DFT results

Sn2CdTeS2 [Cmcm]
functional: DFT-PBEsol
remark: doubtful: the cell and its end members may not have kept one structure
mixing energy relative to Sn2CdS3 and Sn2CdTe3 in the I4/mmm structure: 63.67 meV per atom

Sn4Cd2Te3S3 [Amm2]
functional: PET-OMat-S (machine-learned potential)
remark: doubtful: the cell and its end members may not have kept one structure
mixing energy relative to Sn2CdS3 and Sn2CdTe3 in the I4/mmm structure: 56.84 meV per atom